HSE gives HfTiZr2O2 [Cm, #8] (remark: doubtful: it includes the strain energy of another functional's geometry) a formation energy of -1.79 eV per atom.